Simulation summary

When Ru1 Ta2 Zr1 in #71 is calculated with r2SCAN, the lightness (L*) is 82, the CIELAB a* is 1, the CIE 1976 b* coordinate is 0.00 and the chroma C* is 1.

We ran r2SCAN on Zr3RhPd2Al3 in P-62m and found that its lightness (L*) is 79, its CIELAB a* is 0.00, its CIE 1976 b* coordinate is 4 and its chroma C* is 4.

When Al1 Au1 Zn1 in #70 is calculated with r2SCAN, the lightness (L*) is 93, the CIELAB a* is -5, the CIE 1976 b* coordinate is 21 and the chroma C* is 21.

When full-Heusler Ni2HfSn in Fm-3m is calculated with r2SCAN, the lightness (L*) is 72, the CIELAB a* is -2, the CIE 1976 b* coordinate is 1 and the chroma C* is 2.

When TaV5Mo6 in Immm is calculated with r2SCAN, the lightness (L*) is 82, the CIELAB a* is -2, the CIE 1976 b* coordinate is 2 and the chroma C* is 3.

When C1 Si1 Ti3 in #63 is calculated with r2SCAN, the lightness (L*) is 74, the CIELAB a* is 0.00, the CIE 1976 b* coordinate is -1 and the chroma C* is 1.

We ran r2SCAN on Pd2 Ti1 V5 in #115 and found that its lightness (L*) is 85, its CIELAB a* is -1, its CIE 1976 b* coordinate is 6 and its chroma C* is 6.

We ran r2SCAN on Zn (zinc) in #166 and found that its lightness (L*) is 90, its CIELAB a* is 0.00, its CIE 1976 b* coordinate is -6 and its chroma C* is 6.

When Au3 Rh1 Sc4 in #47 is calculated with r2SCAN, the lightness (L*) is 66, the CIELAB a* is 11, the CIE 1976 b* coordinate is 11 and the chroma C* is 16.

We ran r2SCAN on EuTiO3 in I4/mcm and found that its lightness (L*) is 37, its CIELAB a* is 0.00, its CIE 1976 b* coordinate is -15 and its chroma C* is 15.

When Au1 Ca1 Zn1 in #44 is calculated with r2SCAN, the lightness (L*) is 83, the CIELAB a* is -1, the CIE 1976 b* coordinate is -4 and the chroma C* is 4.

We ran r2SCAN on Hf3 In1 in #139 and found that its lightness (L*) is 79, its CIELAB a* is -3, its CIE 1976 b* coordinate is 0.00 and its chroma C* is 3.

We ran r2SCAN on Pt1 Sc1 Zn3 in #221 and found that its lightness (L*) is 76, its CIELAB a* is 1, its CIE 1976 b* coordinate is 9 and its chroma C* is 9.

We ran r2SCAN on Cu1 Ge4 Ir1 in #140 and found that its lightness (L*) is 80, its CIELAB a* is 1, its CIE 1976 b* coordinate is 0.00 and its chroma C* is 1.

We ran r2SCAN on Ag1 Al5 Ga8 in #82 and found that its lightness (L*) is 91, its CIELAB a* is 0.00, its CIE 1976 b* coordinate is -1 and its chroma C* is 1.

When S5 Sc5 Se1 in #12 is calculated with r2SCAN, the lightness (L*) is 35, the CIELAB a* is 20, the CIE 1976 b* coordinate is -18 and the chroma C* is 27.